| Crystal | Space group | System | Functional | Remark | Result |
|---|---|---|---|---|---|
| MgPd2Cu | - | (110)-oriented slab, ca. 11 Å thick, outermost copper exchanged for gold | HSE06 | - | work function Φ 4.33 eV |
| In6Al2N5P3 | Cm, No. 8 | neutral P-site vacancy (site 2 of 3), 32-atom supercell | r2SCAN | - | mean outward NN displacement Δr around the defect -0.218 Å; maximum atomic displacement in the host lattice 0.400 Å |
| PdAgF4 | - | (100) film, about 11 Å thick ({110} on the underlying tetragonal axes), with Cl for the outermost F | PBEsol | - | DOS within ~0.2 eV of EF 0.512 states/eV per atom |
| Mg8In | I4/mmm, No. 139 | neutral O interstitial defect, 27-atom supercell | r2SCAN | - | DOS within ~0.4 eV of EF 0.379 states/eV per atom |
| MoSi2-type Ti2Pd | I4/mmm | Mo substituting for Ti, 1 in 18 | HSE06 | - | DOS within ~0.4 eV of EF 0.507 states/eV per atom |
| InGa2AlAs4 | C2/m, No. 12 | - | r2SCAN | - | lattice parameter a 14.31 Å; b 3.803 Å; c lattice constant 6.601 Å |
| Ca2Ru3O8 | P1 | F substituting for O (site 7 of 8), 1 in 16 | r2SCAN | - | lattice parameter a 4.975 Å; b 6.239 Å; c lattice constant 6.344 Å; average nearest-neighbor distance at the 2-coordinate dopant site 2.122 Å; relative variation of the volume per atom 0.636 % |
| YLuZr2Co2Ni2Al2 | Pmm2, No. 25 | - | r2SCAN | - | DOS within ~0.4 eV of EF 0.858 states/eV per atom; mixing energy relative to YZrCoNiAl and LuZrCoNiAl in the Pmm2 structure -0.778 meV per atom |
| RuCo4Si5 | P4/mmm | (101) surface, 11.1 Å film | r2SCAN | - | magnetization M 0.27 Bohr magnetons per atom |
| VF3 | Pm-3m, No. 221 | neutral H interstitial defect, 32-site supercell, μ_F at the F-rich limit | r2SCAN+rVV10 | - | E_f 2.25 eV |
| Ca2SiTe3Se | Amm2, No. 38 | - | HSE06 | doubtful: it includes the strain energy of another functional's geometry | mixing energy relative to Ca2SiSe4 and Ca2SiTe4 in the Cmmm structure 35.68 meV per atom |
| Hf2Mn3Ga | P63/mmc | - | PBEsol | without LO-TO splitting | highest-frequency Γ mode without LO–TO splitting 327 1/cm |
| Mg4STe3 | Pmm2, No. 25 | neutral Te-site vacancy (site 1 of 2), 32-atom supercell | HSE06 | - | mean outward NN displacement Δr around the defect -0.336 Å; maximum atomic displacement in the host lattice 0.572 Å |
| SnTiNb2S8 | C2, No. 5 | - | r2SCAN+D3(BJ) | - | lattice parameter a 11.48 Å; b 7.112 Å; c lattice constant 6.076 Å |
| ZrSnS2Se2 | C2/m, No. 12 | Cl atom occupying a Se lattice site (next to 1 Sn and 2 Zr), 1 of 8 replaced | r2SCAN+D3(BJ) | - | lattice parameter a 25.00 Å; b 3.715 Å; c lattice constant 6.620 Å; average nearest-neighbor distance at the 3-coordinate dopant site 2.754 Å; relative variation of the volume per atom 0.049 % |
| (0001) VIr3 surface | P63/mmc, No. 194 | d_slab = 6.5 Å | HSE06 | - | calculated band gap 0.00 eV |
| Mg6FePd5In2 | C2/m, No. 12 | well-separated dopants | r2SCAN | - | lattice parameter a 15.63 Å; b 8.909 Å; c lattice constant 8.757 Å; closest separation of the Fe atom pair 5.387 Å |
| MnCoGe | P-62m | (10-10) surface, 10.5 Å film | PBEsol | - | magnetization M 1.32 Bohr magnetons per atom |
| (10-10) NaClF2 surface | R-3m, No. 166 | d_slab = 8.6 Å | HSE06 | - | calculated minimum direct band gap 3.653 eV |
| Ti2Rh | I4/mmm | Nb substituting for Ti, 5.56% Nb | PBEsol | - | DOS within ~0.4 eV of EF 0.623 states/eV per atom |
| Co4PdSe8 | I-4m2, No. 119 | Al atom occupying a Co lattice site, 1 of 8 replaced | r2SCAN+rVV10 | - | DOS within ~0.4 eV of EF 0.559 states/eV per atom |
| LaMoO4 | C2/c, No. 15 | S atom occupying an O lattice site (4-fold site), 1 of 16 replaced | PBEsol+DMFT | - | largest long-lived d-shell local moment in the paramagnetic state 0.868 μ_B; instantaneous d-shell moment (maximum over sites) 1.672 μ_B |
| MgHfPt2Sb2 | Fdd2, No. 43 | neutral antisite Hf on the Pt sublattice, 24-atom supercell | r2SCAN+rVV10 | - | calculated electronic gap between occupied and empty levels 0.000 eV |
| TiSn2S2Se4 | P-3m1, No. 164 | Cl atom occupying a Se lattice site (next to 3 Ti), 1 of 16 replaced | r2SCAN+rVV10 | doubtful | substitution energy E_sub -1.00 eV |
| La3TaO7 | P-1, No. 2 | N atom occupying an O lattice site (site 6 of 7), 1 of 28 replaced | PBEsol | doubtful: two programs disagree under PBEsol | largest local magnetic moment (spin contribution) 0.618 μ_B |
| SrBi2HfS6 | R3, No. 146 | - | r2SCAN | - | density ρ 5.505 g/cm3; average nearest-neighbour interatomic distance 2.633 Å; lattice parameter a 7.013 Å; c lattice constant 18.62 Å; average nearest-neighbor distance for sulfur atoms 2.560 Å |
| In8Te2Se3S3 | - | N atom occupying a Se lattice site (site 3 of 3) in a sheet, 1 of 6 replaced | LDA | doubtful | CBM depth below vacuum 5.32 eV |
| Ca2NiAgC | P4/mmm, No. 123 | - | HISS | - | DOS within ~0.4 eV of EF 0.281 states/eV per atom |
| Ni5Sn | R32, No. 155 | neutral antisite Sn on the Ni sublattice (next to 10 Ni and 2 Sn), 24-atom supercell | r2SCAN | doubtful | total spin magnetic moment of the cell 3.639 μ_B |
| Ba3Pd7In2 | C2/m | - | r2SCAN+SOC | - | DOS within ~0.4 eV of EF 0.419 states/eV per atom |
| Ba2ScZrO6 | Fm-3m, No. 225 | Hf atom occupying a Zr lattice site, 1 of 4 replaced | LDA | - | DOS within ~0.4 eV of EF 0.719 states/eV per atom |
| D019 Co3Pt | P63/mmc, No. 194 | neutral Pt-site vacancy, 24-site supercell, μ_Pt at the Pt-rich limit | r2SCAN | - | E_f 2.58 eV |